- BFeSi in Cmcm: r2SCAN, Reuss's bound at 300 K Reuss bulk modulus at 300 K by r2SCAN 151.1 GPa